Computed values

Task: estimate the DFT (r2SCAN) result for ordered Ba<sub>0.5</sub>Sr<sub>0.5</sub>CO<sub>3</sub> [C2/c] (calculated at 300 K).
Answer: frequency below which heat is carried (50%) 41 cm-1 and frequency below which heat is carried (90%) 114 cm-1

Q: What does r2SCAN+U give for Cr<sub>2</sub>WF<sub>8</sub> [P-1]?
A: The highest phonon frequency is 643 cm-1, the highest longitudinal phonon frequency at gamma is 634 cm-1, the mean phonon frequency is 272 cm-1, the Debye temperature of the mean phonon frequency is 523 K, the widest phonon gap is 56 cm-1 and the zero point energy is 50.7 meV/atom.